First-principles data

When ScSb3Se3Te3 (space group Pm, no. 6) is calculated with BEEF-vdW, the average volume per atom is 31.9 A^3/atom.
We ran DFT (PBEsol) on RhNiMg2 intermetallic (space group P4/mmm, no. 123) and found that its bulk elastic modulus is 114 GPa.
When ZrSi2CGe2 (space group Imm2) is calculated with HSE06 hybrid DFT, the average volume per atom is 18.7 A^3/atom.
When Ca3Se2Te (space group P-3m1, no. 164) is calculated with N12, the Debye temperature derived from elastic moduli is 295.9 K.